First-principles data

According to r2SCAN, Sb3AsS6 (Pmc21) (temperature: 300, carriers: electrons, doping: 19) has a thermoelectric power factor (PF) anisotropy ratio, best/worst axis, with electron doping optimised for the best axis (AMSET, T = 300 K) of 8.7, a maximum n-type thermoelectric figure of merit at 300 K for an assumed κL of 0.16, an electron DP constant of 2.9 eV and an ε∞ used in AMSET of 11.5.